Computed values

Cr5Al (P4/mmm), (101) surface, 5.5 Å film by DFT-r2SCAN (remark: doubtful) → work function 3.8 eV
tetragonal perovskite CsSrCl3 by DFT-HSE06 → calculated band gap 6.5 eV
La2Hf2O5Se2 (I4/mmm) by DFT-PBEsol → hole mass (harmonic mean over directions) 0.531 m_e, shear modulus (Hill average) 53.83 GPa, Young's modulus (Hill average) 140.5 GPa, elastic constant C11 226.5 GPa, elastic constant C12 73.78 GPa
In2Ga2Se3Te (P1), mercury-for-gallium substitution (next to 1 Ga and 3 Se), 1 in 8 by PBEsol+D3(BJ) → calculated widest gap near the Fermi level 0.241 eV, calculated gap between filled and empty levels 0.000 eV
W3VS6Se2 (Imm2), neutral S-on-Se antisite, 24-atom cell by rVV10 → density of states within about 0.4 eV of the Fermi level 0.341 states/eV per atom
MgCu9In2 (C2/m), neutral B interstitial, 36-atom cell by BEEF-vdW → density of states within about 0.4 eV of the Fermi level 0.338 states/eV per atom
RbK2I3 (P-3m1), neutral Rb-on-K antisite, 24-atom cell by DFT-r2SCAN → mean outward shift of the defect site's first shell of neighbours 0.069 Å, largest shift of a host atom 0.070 Å
Al8AsSb7 (P3m1), germanium-for-aluminum substitution (site 6 of 8), 1 in 32 by N12 (remark: doubtful: the moment doesn't fit the electron count, so bands are partly filled on this k-mesh) → net spin moment of the cell 0.554 μB, largest spin moment on one atom 0.070 μB
hafnium zirconium niobium sulfide Hf2Zr2NbS10 (P3m1), neutral missing zirconium atom (site 1 of 2), 45-atom cell, from the pure elements by MACE-MPA-0 (machine-learned potential) (remark: doubtful: it includes the strain energy of another functional's geometry) → formation energy 7.2 eV
A15 Nb3Ir, silver-for-iridium substitution, 1 in 8 by r2SCAN+SOC → density of states within about 0.4 eV of the Fermi level 0.747 states/eV per atom
Cd5HgS3Te3 (Cm) by DFT-r2SCAN → hole mass (harmonic mean over directions) 0.244 m_e
BaTeO4 (P21/c), (001) surface, 20.3 Å film by DFT-HSE06 → mean distance to the nearest neighbour 2.010 Å, distance between the film's outermost nuclei 18.20 Å, shortest distance between two atoms 1.827 Å
Y-Cu-Al compound Y5Cu4Al (P4/mmm), (110)-oriented surface, 4.9 Å film by DFT-HSE06 (remark: doubtful: it includes the strain energy of another functional's geometry) → surface energy 1.1 J/m2
Mg-Ag-Zn compound Mg5Ag4Zn (P4/mmm), neutral missing magnesium atom (site 3 of 3), 40-atom cell, from the pure elements by PET-OMAD-S (machine-learned potential) → formation energy 1.2 eV
In2Al3P4Sb (Cm), neutral hydrogen interstitial, 30-atom cell by DFT-r2SCAN → largest shift of a host atom 1.030 Å
rhombohedral BiAlO3 (R3c), gold-for-aluminum substitution, 1 in 8 by DFT-HSE06 (remark: doubtful) → calculated widest gap near the Fermi level 2.317 eV
Ti-Ta-Mo-Co compound TiTaMo2Co12 (P-6m2), neutral antisite tantalum on the molybdenum sublattice, 48-atom cell by optB86b-vdW → density of states within about 0.4 eV of the Fermi level 1.029 states/eV per atom
copper tungsten oxide CuWO4 (P21/c) by DFT-r2SCAN (remark: not the ground state) → lattice constant a 5.367 Å, lattice constant b 4.641 Å, lattice constant c 5.605 Å
L12 NbRu3 (Pm-3m), lead-for-niobium substitution, 1 in 8 by optB88-vdW (remark: doubtful: it includes the strain energy of another functional's geometry) → substitution energy 3.5 eV
AlBP2 (Pmn21), (100)-oriented surface, 5.2 Å film by MACE-MPA-0 (machine-learned potential) → surface energy 0.5 J/m2
strontium copper arsenide Sr2Cu6As5 (I4/mmm), neutral antisite copper on the arsenic sublattice (site 2 of 3), 26-atom cell by DFT-PBEsol → density of states within about 0.4 eV of the Fermi level 0.290 states/eV per atom
Ru-Ir-Ni compound Ru4Ir4Ni (I4/mmm), (100)-oriented surface, 8.0 Å film by DFT-r2SCAN → mean distance to the nearest neighbour 2.556 Å, distance between the film's outermost nuclei 6.509 Å, shortest distance between two atoms 2.512 Å
Mg2Zn3Se4Te (R3m) by DFT-HSE06 → volume 26 Å³/atom
Si3C (Cmcm) by r2SCAN+rVV10 → calculated band gap 0.0 eV